Simulation summary

PET-OMat-S (machine-learned potential) predicts that BaIn₂Te₄ (P4/nbm) has a lowest optical phonon at the zone centre (negative if imaginary) of 30.13 cm⁻¹. rVV10 predicts that a neutral interstitial lithium atom in TeAsI (C2/m) (36-atom simulation cell, with respect to the elemental phases) (remark: doubtful) has a formation energy of -1.2 eV. r2SCAN gives the Mn₄Co₃Ni(110) surface (P4/mmm) (4.0 Å slab) a mean distance to the nearest neighbour of 2.449 Å, a distance between the film's outermost nuclei of 3.325 Å and a shortest distance between two atoms of 2.318 Å. PBEsol+DMFT gives MgVCo₂ (P4/mmm) a largest lasting moment of a d shell in the paramagnet of 0.394 μB and a largest instantaneous moment of a d shell of 1.863 μB.